Simulation summary

Formula	Symmetry	System	Method	Result
tetragonal F6InMnNa	P42nm	-	r²SCAN+U	ρ 4.10 g/cm^3; decomposition energy (negative if stable) -6 meV/atom
tetragonal InLiN4Si2	I-4	-	r2SCAN	E_form -1.00 eV/atom
tetragonal C3Si	P42/nmc	-	r2SCAN	ρ 1.88 g/cm^3; decomposition energy (negative if stable) 996 meV/atom; cohesion energy 6.03 eV/atom
KYMg4Se4S2	P-3m1	temperature: 300	Boltzmann equation in PET-MAD, on a structure that the potential relaxed and DFT didn't	average κL at 300 K (MLIP, BTE) 7.04 W/(m·K); largest principal value of the lattice thermal conductivity tensor at 300 K (machine learning interatomic potential, phonon BTE) 9.55 W/(m·K); lattice thermal conductivity along the least conductive direction at 300 K (BTE, machine-learned potential) 2.01 W/(m·K); MLIP-based Boltzmann-transport lattice thermal conductivity anisotropy (highest/lowest direction) at 300 K 4.74; average lattice thermal conductivity without isotope scattering at 300 K from the Boltzmann transport equation with a machine-learned interatomic potential 7.43 W/(m·K); MLIP-BTE average phonon linewidth normalized by frequency at 300 K 1.00 %
tetragonal CdIn2P4Pb	I-4	-	r²SCAN+rVV10	shear modulus of elasticity 30 GPa; modulus of elasticity 78 GPa
rhombohedral chlorotrifluoromethane (CClF3)	R3m	(40-41) face	r²SCAN+rVV10	surface formation energy 0.09 J/m2
rhombohedral CuLiO2	R-3m	-	r²SCAN+U	E_form -1.25 eV/atom
monoclinic O5PdZn4	P2/m	-	r2SCAN	net magnetization 0.00 Bohr magnetons per atom
tetragonal AsMgNTh	P4/nmm	temperature: 300	Boltzmann equation in the hybrid HSE06	HSE06-BTE ⟨κl⟩ at 300 K 11.00 W/(m·K); smallest principal value of the lattice thermal conductivity tensor at 300 K (HSE06) 2.62 W/(m·K); ratio of the largest to the smallest principal lattice thermal conductivity at 300 K calculated with the HSE06 hybrid functional 5.8; mean phonon Γ/ω (HSE06, 300 K) 1.0 %; relative coherence contribution to the lattice thermal conductivity at 300 K (BTE, HSE06) 0.91 %
hexagonal Ag4AuSr	P-6m2	-	r2SCAN	RMS Fermi velocity vF,rms 9.52 10⁵ m/s; a-axis plasma frequency 5.31 eV; ωp,b 5.31 eV; ωp,c 7.77 eV
monoclinic GeHg2Se4	Pc	-	a fit to the RPA's screening (on r²SCAN's bands)	inverse range of the dielectric screening 1.20 Å⁻¹
orthorhombic Ge11N6Sr14	Pmmn	-	r²SCAN+rVV10, from the Fermi surface	⟨ħω_p⟩ 2.11 eV
orthorhombic Ba5Cu7K7O12	Amm2	-	r²SCAN+U	theoretical smallest direct gap 2.35 eV
monoclinic AuPt2Sb4YZr2	Cc	-	HSE06	theoretical smallest direct gap 1.03 eV; theoretical fundamental gap including spin–orbit effects 0.78 eV
orthorhombic CaGaInO4	Pnma	-	HSE06	E_form -2.13 eV/atom
tetragonal O7Se3Si2Sm4	I41/amd	-	r²SCANh, of the electrons alone, at long wavelengths	refractive index anisotropy (Δn) 0.015; refractive index n 2.244